First-principles data

low-density amorphous structure of InGaZnO4 at 5.24 grams per cubic centimetre, O atom (bonded to 3 In and 1 Ga; 2.30 Å from the defect) at interstitial H (charge -1; as H on metal; nearest metals Ga at 1.6 Å, In at 2.7 Å, Ga at 2.7 Å, Ga at 2.9 Å and Zn at 2.9 Å); LAK on r²SCAN geometries (remark: such values missed their lab check; a learned potential made the glass; usually not the lowest form at this charge); ¹⁷O quadrupole coupling C_Q (eQV_zz/h) 4.10 MHz
amorphous oxide with a metal composition of In:Ga:Zn = 1:3:6, O atom (bonded to 4 Zn; 3.61 Å from the defect) at interstitial H (charge -1; as H on metal; nearest metals Zn at 1.7 Å, Zn at 1.7 Å, Zn at 2.9 Å, Ga at 3.0 Å and Zn at 3.3 Å); DFT (r2SCAN) (remark: such values missed their lab check; a learned potential made the glass; usually not the lowest form at this charge; includes a lasting rearrangement of the glass); ¹⁷O quadrupole coupling C_Q (eQV_zz/h) 2.87 MHz; asymmetry parameter of the nuclear quadrupole interaction 0.59
amorphous oxide with a metal composition of In:Ga:Zn = 3:1:1, O atom (bonded to 2 In and 2 Ga; 3.59 Å from the defect) at an O vacancy (charge +2; the missing O was bonded to 2 In and 2 Zn; nearest metals Zn at 2.2 Å, In at 2.4 Å, In at 2.5 Å, Zn at 2.7 Å and Ga at 3.4 Å); HSE06 on r²SCAN geometries (remark: such values missed their lab check; a learned potential made the glass); ¹⁷O quadrupole coupling C_Q (eQV_zz/h) 5.07 MHz
amorphous oxide with a metal composition of In:Ga:Zn = 1:3:2, O atom (bonded to 1 In, 1 Ga and 1 Zn at 1.77 to 2.13 Å), non-defective cell, melt-quench realization 5; LAK on r²SCAN geometries (remark: such values missed their lab check; a learned potential made the glass); ¹⁷O quadrupole coupling C_Q (eQV_zz/h) 3.85 MHz